gaseous ScCl3(thf), name: trichloro(tetrahydrofuran)scandium by r2SCAN-D4//ωB97X-D3(BJ) (remark: not checked against measurements) → vertical ionization potential 9.91 eV, adiabatic ionization energy 9.57 eV, adiabatic electron affinity 0.46 eV, VDE of the anion 1.23 eV
zinc-blende ZnTe, aluminum-aluminum pair (Al_Zn–Al_Zn), charge 0, Cs symmetry, local vibrational mode: the 4th highest of 5 by r²SCAN → harmonic wavenumber 267 cm^-1
Ru(0001), with a quarter layer of O in hcp hollows (2×2), reacted Hf(MeCp)2Me(OMe) (split into C13H17HfO (on O) and CH3 (on Ru)), coverage 0.57 per nm² by r2SCAN on r2SCAN+rVV10 geometries (remark: other products may be lower) → work function Φ of the adsorbate/substrate system 4.03 eV
substitutional P on the Si site with added H near the Si4O5N2/Si(001) interface, Si side of interface 1, d = 3.5 Å by HSE (remark: one site in one model; not checked against measurements) → energy released on binding a free H atom, with the defect in charge state +1 both before and after 0.95 eV
cubic ordered Ga0.25Al0.75P (P-43m), interstitial sodium (Na_i), chemically ordered alloy, elemental reservoirs (Δμi = 0 for all species) by rev-vdW-DF2 with HSE06 band edges (remark: a lower state may be missing; not checked against measurements) → ΔHf (EF = E_VBM + Eg/2) 1.20 eV, most stable charge state with the Fermi level at midgap 1 e
amorphous phase of In-Ga-Zn-O with 2:1:3 cation stoichiometry, Zn atom (bonded to 4 O; 2.32 Å from the defect) at interstitial H (charge -1; as a hydroxyl; nearest metals Zn at 2.3 Å, In at 2.5 Å, Zn at 2.6 Å, In at 2.8 Å and In at 2.8 Å) by LAK on r2SCAN geometries (remark: such values missed their lab check; a learned potential made the glass; it may ionize in a larger cell; metals trap two of the electrons, and in HSE06 such forms are almost never as stable as charge +1) → ⁶⁷Zn quadrupole coupling C_Q (eQV_zz/h) -20.3 MHz
alpha-alumina, chlorine-yttrium pair (Cl_O–Y_Al), charge +1, atom: Cl with 3 Al at 2.14 to 2.24 Å, 1 Y at 2.54 Å and 6 O at 2.69 to 2.76 Å, part of the defect by r²SCAN → Cl Bader charge q (ground state) -0.86 e
GaAlAs2 (P-4m2) with Be on 3.12% of the Al sites (3.4×10²⁰ cm⁻³), ordered alloy, periodic array of neutral dopants, at the undoped r2SCAN lattice, no spin-orbit coupling by TASK on r2SCAN geometries (remark: not checked against measurements) → ratio of doped to pristine band group velocity at the Fermi level, with supercell folding corrected for 0.99, spectral weight of the unfolded band at the Fermi surface 97 %, relative Be weight in the band's Fermi-surface states 0.5 %, host band weight on the substitution site before doping (at the Fermi surface) 0.2 %
monoclinic zirconia, niobium-silicon pair (Nb_Zr–Si_Zr), q = 0, point group C1 by HSE06 at r2SCAN's lattice → average distance between the defect Si atom and 3 neighboring O atoms 1.655 Å
hydroxylated wurtzite ZnO(0001), with 5.6 bridging OH per nm², surface O atom (bonded to H and Zn, and to Zn of the adsorbate; 0.6 Å above the adsorbate-free surface's top heavy atom) beside the adsorbed product of the step O-H* + ZnMe2 → O-ZnMe* + CH4, coverage 0.92 per nm² by r2SCAN+rVV10 (remark: the slab has an unscreened polarization field; the product may have lower forms) → length of the O–H bond 0.96 Å, length of the O–Zn bond 1.97 Å, O–Zn bond length to the adsorbate 2.04 Å
gas-phase redistribution reaction SiH2F2 + SiH4 → 2 SiH3F by CCSD(T)//ωB97X-D3(BJ) (remark: not checked against measurements) → enthalpy of activation at 298 K (singlet pathway, from separated reactants) 176.4 kJ mol⁻¹
Ta2N (P-3m1), free-standing 1.15 nm diameter [2-1-10] nanowire, 24 atoms per repeat, as Ta16N8 by PBEsol on rescaled r2SCAN geometries (remark: not checked against measurements) → energy ΔE above the bulk crystalline phase (T = 0 K) 0.935 eV per atom, energy relative to bulk, normalised to the nominal surface area (T = 0 K) 3.26 J m⁻²
amorphous In-Zn oxide (In:Zn = 1:2), O atom (bonded to 2 In and 2 Zn; to 2 In and 3 Zn without the defect; 2.66 Å from the defect) at an O vacancy holding one H (charge +1; as H on metal; the missing O was bonded to 1 In and 3 Zn; nearest metals Zn at 1.7 Å, Zn at 2.0 Å, Zn at 2.3 Å, In at 2.8 Å and In at 3.1 Å) by r²SCAN (remark: such values missed their lab check; a learned potential made the glass; includes a lasting rearrangement of the glass) → ¹⁷O quadrupolar coupling constant C_Q 2.92 MHz, asymmetry ηQ of the quadrupole coupling tensor 0.50
4H-silicon carbide (P6_3mc), magnesium-oxygen pair (Mg_Si–O_C), ground-state structure at each charge state q by HSE (remark: not checked against measurements) → formation enthalpy change ΔHf of the defect (q = +1, EF = E_VBM) at -1.5% hydrostatic volumetric strain 92 meV, formation enthalpy change ΔHf of the defect (q = +1, EF = E_VBM) at +1.5% hydrostatic volumetric strain -93 meV, formation energy at -2% (001) biaxial strain relative to the unstrained crystal, charge state +1, Fermi level at the valence band maximum 275 meV, formation energy at +2% (001) biaxial strain relative to the unstrained crystal, charge state +1, Fermi level at the valence band maximum -190 meV, E_form(ε = -1%) − E_form(ε = 0), uniaxial σ ∥ [100], q = +1, EF = EV, lowest-energy orientation 56 meV, E_form(ε = +1%) − E_form(ε = 0), uniaxial σ ∥ [100], q = +1, EF = EV, lowest-energy orientation -43 meV
molecular N2 at an interstitial site in a-In2O3, averaged over void-adjacent sites by HSE06 (relaxed in HSE06) (remark: a learned potential made the glass; not checked against measurements; a lower hop is often missed; one hop doesn't show how mobile it is; the sites that gave a value needn't be typical) → smallest site-to-site hopping barrier of N2 (one hop, charge 0) 1.49 eV
zinc-blende gallium arsenide, boron-vacancy pair (B_Ga–V_Ga), charge -2, spin 1/2, about Cs symmetry, nucleus: Ga with 4 As at 2.44 to 2.50 Å, 2.5 Å from the atom with the most spin, mean of 2 alike by r2SCAN on HSE06 geometries (remark: the isotropic part lacks core polarization; in a test radical the isotropic part was over 25% off the all-electron value) → ⁶⁹Ga isotropic hyperfine coupling -33.7 MHz, Ga-69 dipolar hyperfine constant A_dip (A∥ = A_iso + 2A_dip) 3.20 MHz
RuSi (Pm-3m), under a constant hydrostatic pressure of 8 GPa, in shear on (110) along [001], other stresses relaxed, stress and strain counted from the hydrostatic state by r²SCAN (remark: past the first instability in r2SCAN) → separation of the ruthenium–silicon neighbours most extended by the load when sheared to 14% strain 2.711 Å, separation of the ruthenium–silicon neighbours most extended by the load when sheared to 17.5% strain 2.777 Å, separation of the ruthenium–silicon neighbours most extended by the load when sheared to 21% strain 2.847 Å, separation of the ruthenium–silicon neighbours most extended by the load when sheared to 24.5% strain 2.919 Å, separation of the ruthenium–silicon neighbours most extended by the load when sheared to 28% strain 2.990 Å, separation of the ruthenium–silicon neighbours most extended by the load when sheared to 31.5% strain 3.062 Å
silicon (100) surface in the 2×1 reconstruction with one hydrogen atom bonded to each dimer atom, O atom (in C6H14O3V; bonded to V) of the adsorbed product of the step Si-H* + VO(OiPr)3 → Si-VO(OiPr)2* + iPrOH, adsorbed at a surface density of 0.85 × 10¹⁴ per cm² by PBEsol ΔSCF on r2SCAN+rVV10 geometries (remark: its lab check passed, but had no case like this; the product may have lower forms; less sure, as electrons probably drifted into a level that the hole pulls down) → EB(O 1s) (adsorbate-free surface E_vac = 0, calibrated to one experimental line) 535.26 eV
GaAlSb2 (P-4m2), H on Sb's site, an ordered alloy by r2SCAN+rVV10 with HSE06 band edges (remark: a charge may not be stable) → most positive stable charge state 2 e
wurtzite CdS (P63mc) with I on 6.25% of the S sites (1.2×10²¹ cm⁻³), periodic array of neutral dopants, at the undoped r2SCAN+rVV10 lattice, no spin-orbit coupling by HSE06 on r2SCAN geometries (remark: not checked against measurements) → electron–dopant scattering potential (rms matrix element × cell volume) for states 0.47 Å⁻¹ apart and 0.85 eV from the band edge 62 eV Å³
zinc-blende indium phosphide (F-43m), selenium-vacancy pair (Se_P–V_P), charge +1, spin 1/2, about C1 symmetry, nucleus: In with 3 P at 2.55 to 2.60 Å and 1 In at 3.14 Å, with the most spin by HSE (remark: this charge is never the stable one) → Voronoi spin population of the atom 0.216 electrons, net s-electron spin within the atom's projector augmented-wave sphere 0.060 electrons, spin-up minus spin-down p occupation in the atom's PAW sphere 0.124 electrons, atomic d spin population ρd (PAW sphere) 0.007 electrons
interstitial Cl in amorphous In-Ga-Zn-O with an In:Ga:Zn atomic ratio of 1:4:1, at a site hosting a chloride anion at q = -1, Cl coordinated to two Zn (2.24 Å, 2.50 Å), EF = EC, ½Cl2 reference by HSE (remark: a learned potential made the glass; not checked against measurements; one site in one model) → defect formation energy E^f[X^q] for q = -1 -1.73 eV
(0001) slab of GaN in the wurtzite structure between the MoO2 faces of shorted SrMoO3(001) electrodes, 8-cation-plane slab, perovskite SrMoO3 (cubic phase) strained in plane to fit the ferroelectric, abrupt interfaces, no domain walls by RPBE on r2SCAN+rVV10 geometries (remark: the same calculation in r2SCAN+rVV10 missed its lab check; a band edge is near the Fermi level in r2SCAN+rVV10, so carriers may spill into the film; includes any change in the interface's bonding) → electron barrier with polarization pointing away from the electrode minus that with it pointing toward the electrode 1.13 eV
(NH2 + H)/AlN(10-10) at full coverage (one NH2 atop each surface Al, one H atop each surface N), band of the Mo-O stretch of O bonded to Mo (mixed with the twist of NH2 bonded to Al and Mo; bend of NH bonded to three Al; the lower in wavenumber of 2 such; one mode per cell) at the reacting site after the step N-H* + MoO2Cl2 → N-MoO2Cl* + HCl, slab model with a cell area of 0.9 nm² by GGA-PBEsol (remark: not checked against measurements; the product may have lower forms) → infrared intensity per cell for polarization perpendicular to the surface 28 km/mol